Simulation summary

Task: estimate the DFT (PBE) result for KAlHf2O6 (No. 123).
Answer: theoretical energy band gap 0.16 eV

Task: estimate the PW91 result for Ti2PtNiSi4 (No. 6) (under biaxial strain of -0.5% in the (010) plane).
Answer: theoretical energy band gap 0.00 eV